1. gas-phase reaction Hf(MeCp)(NEt2)3 → Hf(MeCp)(NEt2)2 + NEt2: PBE0-D3(BJ) Hf-N bond length to the leaving ligand in the reactant 2.063 Å, Σ(Wiberg-Mayer bond orders) to the leaving ligand 0.92, relaxed force constant of the dissociating bond 274 N/m, Bader charge of the leaving ligand in the reactant -0.62 e, electronic dissociation energy to unrelaxed fragments 404 kJ/mol
2. gas-phase reaction Hf(NMe2)3(NEt2) → Hf(NMe2)2(NEt2) + NMe2: PBE0-D3(BJ) Hf-N bond length to the leaving ligand in the reactant 2.043 Å, Σ(Wiberg-Mayer bond orders) to the leaving ligand 0.93, relaxed force constant of the dissociating bond 288 N/m, Bader charge of the leaving ligand in the reactant -0.62 e, electronic dissociation energy to unrelaxed fragments 401 kJ/mol
3. gas-phase reaction Hf(NEt2)(OMe)3 → Hf(OMe)3 + NEt2: PBE0-D3(BJ) Hf-N bond length to the leaving ligand in the reactant 2.045 Å, Σ(Wiberg-Mayer bond orders) to the leaving ligand 0.92, relaxed force constant of the dissociating bond 297 N/m, Bader charge of the leaving ligand in the reactant -0.60 e, electronic dissociation energy to unrelaxed fragments 397 kJ/mol
4. gas-phase reaction Hf(NHtBu)(NMe2)3 → Hf(NMe2)3 + NHtBu: PBE0-D3(BJ) Hf-N bond length to the leaving ligand in the reactant 2.039 Å, Σ(Wiberg-Mayer bond orders) to the leaving ligand 1.00, relaxed force constant of the dissociating bond 292 N/m, Bader charge of the leaving ligand in the reactant -0.61 e, electronic dissociation energy to unrelaxed fragments 439 kJ/mol
5. gas-phase reaction Hf(NMe2)3(Me-amd) → Hf(NMe2)2(Me-amd) + NMe2, Me-amd: N,N'-dimethylacetamidinato: PBE0-D3(BJ) Hf-N bond length to the leaving ligand in the reactant 2.059 Å, Σ(Wiberg-Mayer bond orders) to the leaving ligand 0.88, relaxed force constant of the dissociating bond 270 N/m, Bader charge of the leaving ligand in the reactant -0.63 e, electronic dissociation energy to unrelaxed fragments 405 kJ/mol
6. gas-phase reaction Hf(NH2)2(NMe2)2 → Hf(NH2)2(NMe2) + NMe2: PBE0-D3(BJ) Hf-N bond length to the leaving ligand in the reactant 2.031 Å, Σ(Wiberg-Mayer bond orders) to the leaving ligand 0.95, relaxed force constant of the dissociating bond 295 N/m, Bader charge of the leaving ligand in the reactant -0.61 e, electronic dissociation energy to unrelaxed fragments 403 kJ/mol
7. the gas-phase reaction Hf(NMe2)4(NCMe) → Hf(NMe2)4 + MeCN, NCMe: acetonitrile: PBE0-D3(BJ) Hf-N bond length to the leaving ligand in the reactant 2.487 Å, Σ(Wiberg-Mayer bond orders) to the leaving ligand 0.24, relaxed force constant of the dissociating bond 40 N/m, Bader charge of the leaving ligand in the reactant 0.01 e, electronic dissociation energy to unrelaxed fragments 57 kJ/mol
8. the gas-phase reaction Hf(MeCp)(NEtMe)3 → Hf(MeCp)(NEtMe)2 + NEtMe: PBE0-D3(BJ) Hf-N bond length to the leaving ligand in the reactant 2.055 Å, Σ(Wiberg-Mayer bond orders) to the leaving ligand 0.92, relaxed force constant of the dissociating bond 274 N/m, Bader charge of the leaving ligand in the reactant -0.62 e, electronic dissociation energy to unrelaxed fragments 398 kJ/mol
9. gas-phase reaction HfCl3(hmds) → HfCl3 + hmds, hmds: bis(trimethylsilyl)amido: PBE0-D3(BJ) Hf-N bond length to the leaving ligand in the reactant 1.987 Å, Σ(Wiberg-Mayer bond orders) to the leaving ligand 1.09, relaxed force constant of the dissociating bond 330 N/m, Bader charge of the leaving ligand in the reactant -0.51 e, electronic dissociation energy to unrelaxed fragments 526 kJ/mol
10. gas-phase reaction Hf(NMe2)4(NH3) → Hf(NMe2)4 + NH3: PBE0-D3(BJ) Hf-N bond length to the leaving ligand in the reactant 2.517 Å, Σ(Wiberg-Mayer bond orders) to the leaving ligand 0.25, relaxed force constant of the dissociating bond 53 N/m, Bader charge of the leaving ligand in the reactant 0.04 e, electronic dissociation energy to unrelaxed fragments 77 kJ/mol
11. the gas-phase reaction Hf(NH2)(OMe)3 → Hf(OMe)3 + NH2: PBE0-D3(BJ) Hf-N bond length to the leaving ligand in the reactant 2.037 Å, Σ(Wiberg-Mayer bond orders) to the leaving ligand 0.99, relaxed force constant of the dissociating bond 310 N/m, Bader charge of the leaving ligand in the reactant -0.63 e, electronic dissociation energy to unrelaxed fragments 448 kJ/mol
12. gas-phase reaction HfCl4(NH2Me) → HfCl4 + MeNH2: PBE0-D3(BJ) Hf-N bond length to the leaving ligand in the reactant 2.390 Å, Σ(Wiberg-Mayer bond orders) to the leaving ligand 0.35, relaxed force constant of the dissociating bond 93 N/m, Bader charge of the leaving ligand in the reactant 0.08 e, electronic dissociation energy to unrelaxed fragments 146 kJ/mol